Computed values

## one Pd atom on a perfect InSe monolayer without a substrate
HSE06+rVV10 on r²SCAN+rVV10 geometries results
remark: not checked against measurements; a trap on the path costs more to leave
energy barrier for passing through the monolayer from the landing site: 0.29 eV